Simulation summary

According to r2SCAN+rVV10, with faces that a learned potential relaxed and DFT didn't, AlBiO3 [P21/c] has a formation energy of a 5 nm particle, from slabs that a learned potential relaxed and DFT didn't of -2.208 eV per atom.
At the DFT-r2SCAN level, MgCa3O4 [I-43m] shows a volume of 12.7 Å³ per atom.